Computed values

With DFT-r2SCAN, we obtain for Tl₂VF₄ in I4/mmm (ε_biax = -3% in the (110) plane) a magnetic moment of 0.43 μB per atom.